Crystal & Symmetry & Case & Theory & E$_{vac}$ − E$_{VBM}$ [eV] \\
\hline
LaAuOSe & Cmme & (023) surface, ending in Se over La, from the bulk band edges & DFT (r2SCAN) & 4.5 \\